Computed values

Q: What does HSE06 give for Mg incorporated on the Cu sublattice in CuSbS<sub>3</sub> [R-3, #148]?
A: The (0/+1) thermodynamic transition level above the valence band edge is 0.87 eV and the (0/+1) thermodynamic transition level below the conduction band edge is 0.00 eV.

Task: estimate the HSE06 result for the (010) Ba2Cu(OH)6 surface [P21/c] (H-terminated, with a half-occupied layer of O4H2 and BaH beneath, from the bulk band edges).
Answer: electron affinity χ 0.9 eV